Within the study of adsorption in HSE06+D4 (starting from r²SCAN's structures), the (010) surface of AgCuZnSiS4 in Pc (slab: large) is found to have a ΔE_ads(CO) at the HSE06-D4 level of -0.57 eV.